Task: estimate the HSE06 result for Ta2SrPb3S9 (space group No. 164).
Answer: computed bandgap 1.40 eV

Task: estimate the HSE06+D3(BJ) result for C2N4O4S3 (space group No. 15).
Answer: computed bandgap 2.81 eV